## monoclinic Ga2O3, Tc at the Ga position, charge +3, spin 1/2, on the Ga site with 4 O at a mean 1.84 Å, about Cs symmetry, nucleus: Ga with 6 O at 1.91 to 2.20 Å, 3.49 Å from the atom with the most spin, mean of 2 alike
HSE06 hybrid DFT results
remark: the isotropic part lacks core polarization
gallium-69 hyperfine parameter along the principal axis of weakest coupling: 1.68 MHz
middle principal value of A(⁶⁹Ga) by magnitude: 1.75 MHz
⁶⁹Ga A-tensor eigenvalue of largest magnitude: 3.06 MHz